Au₃Ag₂Cu₂Sn₂ (space group P3m1) | GGA-PBE (remark: doubtful: it includes the strain energy of another functional's geometry) | ΔHf 0.06 eV/atom
corundum-type Ti₂O₃ | GGA-PBE (remark: doubtful: it includes the strain energy of another functional's geometry) | ΔHf -2.86 eV/atom; vs observed: formation enthalpy = -1520.9 kJ/mol (β, 298 K)
GeSc₂S₂Te₂ (space group R3m) | rev-vdW-DF2 | ΔHf -0.55 eV/atom
LaY₄N₅ (space group R3̄m) | SevenNet-0 (machine-learned potential) | ΔHf -1.64 eV/atom